Computed values

VRh in Pm-3m | AM05 | magnetization M: 0.79 μ_B/atom
NbRh₂Pt in P4/mmm | LAK | density of states within about 0.2 eV of the Fermi energy: 0.687 states/eV per atom | Fermi-surface average of v_F: 3.643 10⁵ m/s
CaCdMgSi₂ in I4̄m2 | PET-MAD-S 1.6 (machine-learned potential) | G_VRH: 34.41 GPa | E_Hill: 86.54 GPa | C11: 121.9 GPa | C12: 15.22 GPa | C13: 35.30 GPa | C33: 121.0 GPa
HgIn₂Se₄ in P4̄2m | revTPSS | formation energy: -0.43 eV atom⁻¹
Rh₂Sn₃Pb in Fmm2 | HSE06 | formation energy: -0.42 eV atom⁻¹
Mo₂Co in I4/mcm | LDA | density of states within about 0.2 eV of the Fermi energy: 1.063 states/eV per atom
CsNa₂LaCl₆ in R3 | LDA (remark: doubtful) | effective mass of electrons: 6.16 mₑ
NiPS in P3m1 | BEEF-vdW | density of states within about 0.2 eV of the Fermi energy: 0.354 states/eV per atom | Fermi-surface average of v_F: 6.001 10⁵ m/s
SnW4S3Se7 in P3m1 | r2SCAN+rVV10 | formation energy: -0.36 eV atom⁻¹
TaTiSi₄ in Cm | PBEsol | formation energy: -0.18 eV atom⁻¹
NaRuF6 in R-3, +0.5% biaxial strain in the (0001) plane | PBEsol (remark: doubtful: it relaxed to a cell whose proportions differ from the given one's by over 8%) | maximum spin magnetic moment on a single atom: 1.722 μB | strain energy: 0.013 meV per atom | ⟨σ_∥⟩ (tension positive): 0.044 GPa
HfWNbC₃ in I4mm | r2SCAN | mean atomic volume: 11.3 Å3/atom